| Formula | System | Functional | Remark | Result |
|---|---|---|---|---|
| SiHI$_{2}$ on Co/Si-terminated CoSi(100) with 3.2 Me-amd nm⁻² preadsorbed | 1.56 nm² cell, Me-amd: N,N'-dimethylacetamidinate | rev-vdW-DF2 | this method missed its lab check on clean surfaces; the layer has a lower arrangement that the search missed | formation energy referenced to gas-phase HI, SiH$_{4}$ and H$_{2}$ -2.47 eV |
| adsorbed cyclo-CCH(O)CH$_{2}$CH$_{2}$CHCHCH$_{2}$CH$_{2}$ on the (100) surface of rhodium | - | RPBE//rev-vdW-DF2 | the same calculation in rev-vdW-DF2 missed its lab check | formation energy referenced to gas-phase H$_{2}$O, CH$_{4}$ and H$_{2}$ 9.86 eV |
| O vacancy near the interface of amorphous Al$_{2}$O$_{3}$ on monolayer MoS$_{2}$ | in a-Al$_{2}$O$_{3}$, 4.4 Å from interface 1, site bonded to 3 Al, E$_{F}$ at the monolayer MoS$_{2}$ VBM, referenced to molecular O$_{2}$ | HISS | one site in one model; not converged with the cell's size; not checked against measurements | formation energy, charge state +1 4.39 eV; formation energy, charge state 0 7.08 eV |
| adsorbed SiBr$_{2}$Cl on the silicon-terminated (210) surface of HfSi (indexed with b < c < a) | - | rev-vdW-DF2 | this method missed its lab check; some starts fell apart, so it may be short-lived | formation energy ΔE$_{f}$ with respect to gaseous HCl, SiH$_{4}$, HBr and H$_{2}$ -4.49 eV |